Simulation summary

α-cristobalite SiO2(101) surface with 4.9 single silanol groups per nm², band of the symmetric N-H stretch of weakly hydrogen-bonded NH2 bonded to N (mixed with the N-H stretch of NH bonded to Mo and N; one mode per cell) at the reacting site after the step O-MoCl4* + N2H4 → O-MoCl3(NHNH2)* + HCl (earlier: MoCl5 binds at O-H and loses Cl as HCl), 1.6 nm² per periodic cell | PBEsol (remark: not checked against measurements; the product may have lower forms) | IR intensity per cell with the field normal to the surface 34 km/mol